First-principles data

r2SCAN+rVV10 run on one Re atom on a substrate-free 1T-PtS2 single layer with an isolated S vacancy in the upper atomic plane of S, relaxed adsorption geometry, approach from above, periodic sheet of 47 atoms finished: highest filled level relative to the vacuum (on the atom's side) = -6.44 eV, lowest empty level relative to the vacuum (on the atom's side) = -4.39 eV
HSE06+rVV10 on r2SCAN+rVV10 geometries run on single Re atom on suspended h-BN monolayer containing one Stone-Wales (5-7-7-5) defect, relaxed adsorption geometry, approach from above, periodic sheet of 72 atoms finished: highest filled level relative to the vacuum (on the atom's side) = -4.82 eV, lowest empty level relative to the vacuum (on the atom's side) = -2.48 eV
r2SCAN+rVV10 run on one Ta atom on free-standing monolayer h-BN with a single B vacancy, at 4% biaxial tension, adsorption site, 71-atom periodic sheet finished: highest filled level relative to the vacuum (on the atom's side) = -3.12 eV, lowest empty level relative to the vacuum (on the atom's side) = -2.47 eV
r2SCAN+rVV10 run on single Mn atom on freestanding 1H-MoSe2 monolayer with two adjacent Se column vacancies (four Se atoms missing), adsorption site, 77-atom periodic sheet finished: highest filled level relative to the vacuum (on the atom's side) = -5.21 eV, lowest empty level relative to the vacuum (on the atom's side) = -4.80 eV
HSE06+rVV10 on r2SCAN+rVV10 geometries run on single Sc atom on freestanding pristine monolayer 1T-HfS2, adsorption site, 48-atom periodic sheet (remark: the spin state depends on the k-mesh) finished: highest filled level relative to the vacuum (on the atom's side) = -4.62 eV, lowest empty level relative to the vacuum (on the atom's side) = -4.08 eV
HSE06+rVV10 on r2SCAN+rVV10 geometries run on single In atom on suspended pristine single-layer h-BN, 2% biaxial tension applied, adsorption site, 72-atom periodic sheet finished: highest filled level relative to the vacuum (on the atom's side) = -3.12 eV, lowest empty level relative to the vacuum (on the atom's side) = -2.22 eV
r2SCAN+rVV10 run on Sr/1H-WS2 free-standing monolayer with two adjacent top-face S monovacancies (one Sr atom), relaxed adsorption geometry, approach from above, periodic sheet of 79 atoms finished: highest filled level relative to the vacuum (on the atom's side) = -4.34 eV, lowest empty level relative to the vacuum (on the atom's side) = -3.76 eV
HSE06+rVV10 on r2SCAN+rVV10 geometries run on Mg/1H-WSe2 free-standing monolayer with two adjacent top-face Se monovacancies (one Mg atom), relaxed adsorption geometry, approach from above, periodic sheet of 79 atoms finished: highest filled level relative to the vacuum (on the atom's side) = -4.90 eV, lowest empty level relative to the vacuum (on the atom's side) = -3.87 eV
HSE06+rVV10 on r2SCAN+rVV10 geometries run on single Ga atom on freestanding 1H-WSe2 monolayer with two adjacent Se column vacancies (four Se atoms missing), adsorption site, 77-atom periodic sheet finished: highest filled level relative to the vacuum (on the atom's side) = -5.40 eV, lowest empty level relative to the vacuum (on the atom's side) = -4.49 eV